Simulation summary

The (010) surface of HfCd (space group Cmcm) was studied in PBEsol, where its surface energy equals 1.22 J/m².
Within HSE06+D3, Cs2Li3CuTe3 (space group No. 12) is found to have a volume of 27.0 Å³ per atom.